Simulation summary

Within GFN1-xTB (tight binding), monoclinic Si (space group C2/m, no. 12) (under biaxial strain of +3.6% in the (010) plane) is found to have a lowest Γ-point phonon frequency excluding acoustic modes (imaginary reported as negative) of 98.31 cm^-1.
Within PET-OMat-S (machine-learned potential), Hf15Ru (space group Pm-3m) is found to have a lowest Γ-point phonon frequency excluding acoustic modes (imaginary reported as negative) of -65.10 cm^-1.
Within r²SCAN+D3(BJ), triclinic C₃S₈ (space group P1̄, no. 2) is found to have a lowest Γ-point phonon frequency excluding acoustic modes (imaginary reported as negative) of 37.92 cm^-1.
Within CHGNet 0.3.0 (machine-learned potential), Ru (under biaxial strain of +1.6% in the (0001) plane) is found to have a lowest Γ-point phonon frequency excluding acoustic modes (imaginary reported as negative) of 97.49 cm^-1.
monoclinic In₂Se₃S₂ (space group Cm, no. 8) was studied in DFT-PBEsol, where its lowest Γ-point phonon frequency excluding acoustic modes (imaginary reported as negative) equals 50.74 cm^-1, its average high-frequency dielectric constant equals 9.918 and its static refractive index n(0) averaged over directions equals 3.149.
Within SevenNet-l3i5 (machine-learned potential), monoclinic Al₃Ga₂N₅ (space group C2/m, no. 12) is found to have a lowest Γ-point phonon frequency excluding acoustic modes (imaginary reported as negative) of 141.8 cm^-1.
Within PET-MAD-S 1.6 (machine-learned potential), trigonal Sc₄Ga₂N₃P₃ (space group P3m1, no. 156) is found to have a lowest Γ-point phonon frequency excluding acoustic modes (imaginary reported as negative) of -34.95 cm^-1.
Within DFT-PBEsol, trigonal RhBaO₆Br (space group P312, no. 149) is found to have a lowest Γ-point phonon frequency excluding acoustic modes (imaginary reported as negative) of 93.46 cm^-1.
tetragonal Pd₃Ni (space group P4/nmm, no. 129) was studied in EAM (force field), where its lowest Γ-point phonon frequency excluding acoustic modes (imaginary reported as negative) equals 55.20 cm^-1.
Sc4O (space group Cmce) was studied in MACE-MPA-0 (machine-learned potential), where its lowest Γ-point phonon frequency excluding acoustic modes (imaginary reported as negative) equals 107.1 cm^-1.
Within DFT-HSE06, monoclinic AlGaInSb₃ (space group Cm, no. 8) (uniaxially strained by -3% along [001]) is found to have a lowest Γ-point phonon frequency excluding acoustic modes (imaginary reported as negative) of 52.19 cm^-1.
hexagonal SnAgSr (space group P6̄2m, no. 189) was studied in PET-MAD-S 1.6 (machine-learned potential), where its lowest Γ-point phonon frequency excluding acoustic modes (imaginary reported as negative) equals 65.92 cm^-1.